When Mn substituting for Si at the (101) twin boundary in C54 TiSi$_{2}$ (2.49 solute atoms nm⁻², cell setting with a shortest and c longest) is calculated with LDA + Landauer transport (remark: the same calculation in r2SCAN missed its lab check on pure metals' clean boundaries; what a magnetic solute adds depends strongly on the functional; may not be converged), the RA_↑ is 1.87 fΩ m² and the specific resistance, ↓ spin channel only is 3.15 fΩ m².